Formula, Symmetry, System, Method, Remark, Result, expt.
SrCaBi, I4/mmm, -, PBE, without LO-TO splitting, highest phonon wavenumber at q = 0 (without LO–TO splitting) 162 cm⁻¹, -
CdLaYO4, I4mm, -, PBE, -, cell volume per atom 16 Å^3/atom, -
titanium niobium aluminum carbide (Ti3Nb3Al2C4), P-3m1, "+3% biaxial strain in the (0001) plane, other dimensions held", PBEsol, -, mean NN distance 2.284 angstrom; shortest Ti nearest-neighbour distance 2.109 angstrom; longest Ti–neighbour distance in the first coordination sphere 2.224 angstrom, -
cesium tin cadmium iodide (Cs2SnCdI6), P4/m, +0.75% biaxial strain in the (100) plane, SevenNet-0 (machine-learned potential), -, cell volume per atom 47 Å^3/atom, -
Nb2CN, Pmmm, +2.25% uniaxial strain along [010], PBE, -, unit cell dimension a 3.112 angstrom; lattice parameter b 6.453 angstrom; unit-cell edge length c 8.901 angstrom; calculated density 7.871 g/cm³; mean NN distance 2.208 angstrom; shortest C nearest-neighbour distance 2.185 angstrom, -
ordered W0.25Mo0.75S2, Pmm2, +1.5% biaxial strain in the (010) plane, GFN1-xTB (tight binding), doubtful: it relaxed to a cell whose proportions differ from the given one's by over 8%, cell volume per atom 18 Å^3/atom, -
AlBN2, Pmm2, at 1.5 GPa, r2SCAN+D3(BJ), -, theoretical minimum direct band gap 2.979 eV, -
Al3GaB2As6, Cm, -1% biaxial strain in the (001) plane, PBE, -, unit cell dimension a 14.22 angstrom; lattice parameter b 3.756 angstrom; unit-cell edge length c 9.222 angstrom; calculated density 4.340 g/cm³; mean NN distance 2.252 angstrom; shortest Al nearest-neighbour distance 2.403 angstrom, -
MgCd2ZnS4, P3m1, -1.2% uniaxial strain along [11-20], r2SCAN+D3(BJ), -, theoretical minimum direct band gap 2.120 eV, -
PtPdTi2Ge4, Pm, -, PBE, -, electronic DOS in a window of about ±0.2 eV centered on the Fermi energy 0.480 states/eV per atom, -
ordered Sn0.125Si0.875, Cm, "+4.5% uniaxial strain along [100], other dimensions held", PET-OMAD-S (machine-learned potential), -, total energy per atom referenced to zero strain 19.04 meV atom⁻¹; uniaxial normal stress (compression negative) 6.070 GPa, -
lead titanium tin oxide (Pb2TiSnO6), P4/mmm, -, PBEsol, -, theoretical minimum direct band gap 1.851 eV, -
TiCo2Al2, I4/mmm, +1% biaxial strain in the (001) plane, PBE, -, cell volume per atom 13 Å^3/atom, -
zirconium tungsten oxide (ZrWO5), Pmm2, -, PBE, -, longest Zr–neighbour distance in the first coordination sphere 2.183 angstrom, -
B4P2AsSb, Cm, -, MACE-MPA-0 (machine-learned potential), -, Debye temperature from elastic constants 536.3 K, -
lead strontium niobium oxide (PbSrNb2O6), I-42m, -, MACE-MPA-0 (machine-learned potential), -, cell volume per atom 14 Å^3/atom, -
cadmium zinc scandium oxide (CdZnSc4O8), F-43m, -, HSE06, -, theoretical minimum direct band gap 4.750 eV, -
tetragonal WSi2, I4/mmm, -, PET-OMat-S (machine-learned potential), -, Hill-averaged shear modulus G_H 160.2 GPa; VRH Young's modulus 385.4 GPa; energy relative to the P6222 phase -66.77 meV atom⁻¹, "shear modulus 204 GPa, Young's modulus 468 GPa"
diamond (C), -, +3% uniaxial strain along [001], non-SCC DFTB (tight binding), -, theoretical band-gap energy 7.2 eV, "unstrained C (diamond, Fd-3m): band gap 5.5 eV (300 K)"
ordered MoSi0.5Ge1.5, Pm, at 10 GPa, r2SCAN, -, electronic DOS in a window of about ±0.4 eV centered on the Fermi energy 0.106 states/eV per atom, -
In4B4As3P5, Pmm2, -, PET-MAD-S 1.6 (machine-learned potential), -, lowest ω_opt(Γ) (< 0 if imaginary) 45.07 cm⁻¹, -
GaAl4P4As, R3m, at 4 GPa, LDA, -, hole eff. mass (directional harmonic avg.) 0.323 m0, -
Hf3SiO8, P2/m, at 10 GPa, GLLB-SC, -, theoretical band-gap energy 6.0 eV, -
ordered GaP0.5Sb0.5, R3m, at 8 GPa, r2SCAN, doubtful: the gap is so narrow that the bands may be crossed or inverted, theoretical minimum direct band gap 0.073 eV, -